Calculated properties

With r²SCAN, we obtain for strontium dialuminate (C2/c, #15) a gravimetric heat capacity (T = 300 K) of 0.657 kJ/(kg K).
With r2SCAN+rVV10, we obtain for Ba5Bi3 (P63/mcm, #193) a gravimetric heat capacity (T = 300 K) of 0.155 kJ/(kg K).